TASK run on O vacancy near the interface between amorphous Al2O3 and monolayer WSe2, Al2O3 on top, d = 1.7 Å from interface 1 into a-Al2O3, local coordination 3 × Al (remark: one site in one model; shallow levels aren't counted; a lower structure may be missing) finished: energetically favored charge state with E_F at the top of the valence band of monolayer WSe2 = 2 e, energetically most favourable defect charge with the Fermi level at the CB edge of a single WSe2 layer = 0.00 e
r²SCAN+rVV10 run on V_Se near the h-BN/1L-WSe2 interface, at a depth of 1.6 Å in single-layer WSe2 from interface 1 (remark: one site in one model; shallow levels aren't counted; includes a wider rearrangement of the stack) finished: energetically favored charge state with E_F at the top of the valence band of monolayer WSe2 = 0.00 e, energetically most favourable defect charge with the Fermi level at the CB edge of a single WSe2 layer = -1 e